DFT results

formula	case	method	remark	result
β-Si3N4(0001) with 6.0 NH2 and 6.0 NH per nm²	C atom (in C2H7NSi; bonded to 3 H and N; one of 2 alike) of the adsorbed product of the step N-H* + N-SiH(NMe2)2* → (N)2SiH(NMe2)* + HNMe2 (earlier: SiH(NMe2)3 binds at N-H and loses NMe2 as HNMe2), coverage 0.67 per nm²	r2SCAN ΔSCF on r2SCAN+rVV10 geometries	not checked against measurements; the product may have lower forms	ΔBE(C 1s) vs. C bonded to 3 H and N in SiH(NMe2)3(g) -1.17 eV; initial-state C 1s binding-energy shift vs. C bound to 3 H and N in gas-phase tris(dimethylamino)silane (TDMAS) -0.30 eV; final-state (screening) part of the C 1s shift (relative to C bonded to 3 H and N in gaseous SiH(NMe2)3) -0.87 eV
(111) surface of iridium with 25% of its fcc hollows occupied by oxygen in a 2×2 superstructure	C atom (in C4H10Al; bonded to 3 H and C; one of 2 alike) of reacted AlEt3 (split into C4H10Al (on Ir and O) and C2H5 (on O)), surface coverage 0.98 nm⁻²	r2SCAN ΔSCF on r2SCAN+rVV10 geometries	not checked against measurements; other products may be lower	core-level C 1s binding-energy shift (relative to C bonded to 3 H and C in gaseous AlEt3, after adding the adsorbate-free surface's work function) -0.70 eV; initial-state part of the C 1s shift (relative to C bonded to 3 H and C in gaseous AlEt3, after adding the adsorbate-free surface's work function) 1.04 eV; final-state (screening) part of the C 1s shift (relative to C bonded to 3 H and C in gaseous AlEt3, after adding the adsorbate-free surface's work function) -1.74 eV
bare amorphous InGaZnO4	C atom (bonded to 3 H and N; one of 10 alike) of intact adsorbed Ta(NMe2)5, coverage 0.86 per nm²	HSE06 ΔSCF on r2SCAN+rVV10 geometries	not checked against measurements; one small patch, and a learned potential made the glass; partly dissociated, with a bond stretched by over 18%; at best metastable, as a reacted form is lower; a bond of the surface opens	core-level C 1s binding-energy shift (relative to C bonded to 3 H and N in gaseous Ta(NMe2)5) 0.62 eV
(101) face of alpha-cristobalite SiO2 carrying 4.9 hydroxyls per square nanometre as single silanols	C atom (in C2H6Al; bonded to 3 H and Al; one of 2 alike) of the adsorbed product of the step O-SiMe3* + Al2Me6 → O-Al2Me5* + SiMe4 (earlier: SiMe3(NMe2) binds at O-H and loses NMe2 as HNMe2), surface coverage 0.61 nm⁻²	HSE06 ΔSCF on r2SCAN+rVV10 geometries	not checked against measurements; the product may have lower forms	core-level C 1s binding-energy shift (relative to C bonded to 3 H and Al in gaseous Al2Me6) -0.29 eV
bare m-HfO2(-111) surface	C atom (in C4H12NSi; bonded to 3 H and Si; one of 2 alike) of reacted SiMe2(NMe2)2 (split into C4H12NSi (on Hf and O) and C2H6N (on Hf)), surface coverage 0.76 nm⁻²	r2SCAN ΔSCF on r2SCAN+rVV10 geometries	not checked against measurements; other products may be lower	C 1s binding energy shift relative to C bonded to 3 H and one Si in gas-phase SiMe2(NMe2)2 0.32 eV; initial-state contribution to the C 1s core-level shift relative to C bonded to 3 H and Si in gas-phase SiMe2(NMe2)2 1.25 eV; core-hole screening component of the C 1s XPS chemical shift (relative to C with 3 H and one Si as bonded neighbors in SiMe2(NMe2)2 vapor) -0.93 eV
bare W(110) slab	C atom (bonded to 2 H, C and Ru, and to 2 W of the surface) of intact adsorbed (2,4-dimethylpentadienyl)(ethylcyclopentadienyl)ruthenium, surface coverage 0.88 nm⁻²	r2SCAN ΔSCF on r2SCAN+rVV10 geometries	not checked against measurements; partly dissociated, with a bond stretched by over 18%	core-level C 1s binding-energy shift (relative to C bonded to 2 H, C and Ru in gaseous Ru(EtCp)(dmpd), after adding the adsorbate-free surface's work function) 0.51 eV; initial-state part of the C 1s shift (relative to C bonded to 2 H, C and Ru in gaseous Ru(EtCp)(dmpd), after adding the adsorbate-free surface's work function) 3.13 eV; final-state (screening) part of the C 1s shift (relative to C bonded to 2 H, C and Ru in gaseous Ru(EtCp)(dmpd), after adding the adsorbate-free surface's work function) -2.62 eV
Mo(110), with half a layer of O in threefold hollows (2×1)	C atom (in C6H16NSi; bonded to 3 H and C; one of 4 alike) of reacted SiH3(NiPr2) (split into C6H16NSi (on O) and H (on Mo)), coverage 0.89 per nm²	PBEsol ΔSCF on r2SCAN+rVV10 geometries	not checked against measurements; other products may be lower; the hole is probably overscreened in this small cell	C 1s binding energy shift with respect to C bound to 3 H and another C in gaseous SiH3(NiPr2) (adsorbate-free surface's work function added) 0.07 eV
bare RuAl(110)	C atom (in C2H6Si; bonded to 3 H and Si; one of 2 alike) of reacted SiHMe3 (split into C2H6Si (on Ru), H (on Ru) and CH3 (on Ru)), coverage 1.00 per nm²	PBEsol ΔSCF on r2SCAN+rVV10 geometries	not checked against measurements; other products may be lower	core-level C 1s binding-energy shift (relative to C bonded to 3 H and Si in gaseous SiHMe3, after adding the adsorbate-free surface's work function) -1.62 eV
clean TiN(100)	C atom (bonded to 3 H and C; 4.3 Å above the adsorbate-free surface's top heavy atom) of intact adsorbed tBuCOOH, surface coverage 0.86 nm⁻²	PBEsol ΔSCF on r2SCAN+rVV10 geometries	not checked against measurements; at best metastable, as a reacted form is lower; the hole is probably overscreened in this small cell; a charge-transfer final state, so the main line may lie higher	core-level C 1s binding-energy shift (relative to C bonded to 3 H and C in gaseous tBuCOOH, after adding the adsorbate-free surface's work function) -1.84 eV
bare Ru(0001) slab	C atom (in C3NiO3; bonded to O and Ni) of the adsorbed product of the step Ni(CO)4 → Ni(CO)3* + CO*, surface coverage 0.99 nm⁻²	r2SCAN ΔSCF on r2SCAN+rVV10 geometries	not checked against measurements; the product may have lower forms	binding-energy shift ΔE_b of the C 1s photoemission peak after adding the work function of the surface without adsorbates, taking C attached to O and Ni in gas-phase Ni(CO)4 as zero -3.18 eV; initial-state part of the C 1s shift (relative to C bonded to O and Ni in gaseous Ni(CO)4, after adding the adsorbate-free surface's work function) -0.15 eV; final-state (screening) part of the C 1s shift (relative to C bonded to O and Ni in gaseous Ni(CO)4, after adding the adsorbate-free surface's work function) -3.03 eV
Si(100)-(2×1), with one H on each dimer atom	C atom (in C6H10; bonded to 2 H and 2 C; one of 2 alike) of reacted 3-hexyne (inserted into a surface Si-Si bond), coverage 0.85 per nm²	HSE06 ΔSCF on r2SCAN+rVV10 geometries	not checked against measurements; other products may be lower	core-level C 1s binding-energy shift (relative to C bonded to 2 H and 2 C in gaseous hexyne) -1.78 eV
clean α-Al2O3(0001)	C atom (bonded to 3 H and C; one of 2 alike) of intact adsorbed AlMe2(OiPr), surface coverage 0.73 nm⁻²	HSE06 ΔSCF on r2SCAN+rVV10 geometries	not checked against measurements; at best metastable, as a reacted form is lower	C 1s XPS chemical shift vs. C bonded to 3 H and one C in gaseous Me2Al(OiPr) -0.26 eV